- sublimation 1/2 Zn2(C7H14NS2)4(s) → ZnC14H28N2S4(g) (C7H14NS2 has SMILES CCCCN(CC)C(=S)[S-]), molecular crystal, space group Pbca, 4 formula units per primitive cell, an ordered model of a disordered crystal: rev-vdW-DF2 (remark: this method missed its lab check on differences between like compounds; this functional's sublimation energies depend on the pseudopotentials) magnitude of the static lattice energy (vibrations neglected) 174.1 kJ/mol, heat of sublimation at 298 K (approximated as static energy − 2RT) 169.1 kJ/mol
- solid Ho(bipy)(hfac)3, ordered representation of a disordered molecular crystal, in space group P21/c, primitive cell containing 8 formula units: r²SCAN+rVV10//rev-vdW-DF2 (remark: the same calculation in rev-vdW-DF2 missed its lab check on differences between like compounds) magnitude of the static lattice energy (vibrations neglected) 194.6 kJ/mol, heat of sublimation at 298 K (approximated as static energy − 2RT) 189.6 kJ/mol